First-principles data

ZnCN$_{2}$ (110) [I-42d] on YCuS$_{2}$ (100) [Pnma] by r2SCAN+rVV10 → interfacial work of separation 0.90 J/m², shortest interatomic distance across the interface 2.31 Å, interfacial dipole 0.19 eV